DFT results

[r2SCAN] Y2Pd4Al5 in Fmmm: ωp = 3.54 eV, rms electron group velocity at EF = 5.45 ×10⁵ m/s, interconnect figure of merit ρλ = 22.4 ×10⁻¹⁶ Ω m², smallest principal plasma frequency = 3.41 eV, maximum plasma frequency = 3.67 eV, product of resistivity and electron mean free path along the most favourable axis = 21.6 ×10⁻¹⁶ Ω m²
[r2SCAN] Ba2Pd2Ga in Fdd2: Im ε_inter at ħω = 3 eV = 8.6, Im ε_inter at ħω = 5 eV = 5.4
[r2SCAN+rVV10] rock-salt HgTe in Fm-3m: CIE 1976 lightness = 82, a* (CIELAB colour) = -1, colour coordinate b* = -8, C* = 8
[r2SCAN] CrNiRh in Imm2: 3d orbital population per Cr atom (occupied states) = 5.0, mean energy of the filled chromium 3d states measured from the Fermi level = -2.25 eV, 3d orbital population per Ni atom (occupied states) = 8.8, mean energy of the filled nickel 3d states measured from the Fermi level = -1.86 eV, 4d orbital population per Rh atom (occupied states) = 8.3, mean energy of the filled rhodium 4d states measured from the Fermi level = -3.06 eV
[r2SCAN] MnRh5Zn6 in Immm: mean Bader basin volume V_Bader of Mn = 11.7 Å3, mean Bader basin volume V_Bader of Rh = 16.7 Å3, mean Bader basin volume V_Bader of Zn = 11.0 Å3
[r2SCAN] CaRu2Zn2C in P4/mmm: E_form = -0.2 eV per atom
[r2SCAN] Gd2Re3B6 in C2/c: bulk modulus = 231 GPa
[r2SCAN+rVV10] AgTeSe3 in C2/m: C44 = 1.9 GPa, C55 = 27.6 GPa, C66 = 2.9 GPa, C15 = -7.0 GPa, C25 = -1.5 GPa, C35 = 10.0 GPa